DFT results

Co2MnWP2 [#31] by DFT-PBE → average distance d_avg from Mn to the 15 nearest atoms 2.737 angstrom
Mn3FeCo4B4 [#38] by DFT-PBEsol → average distance d_avg from Mn to the 15 nearest atoms 2.447 angstrom